Simulation summary

At the DFT (PBEsol) level, PbMgLa2O5 [Immm] shows a hole eff. mass (directional harmonic avg.) of 0.905 m0.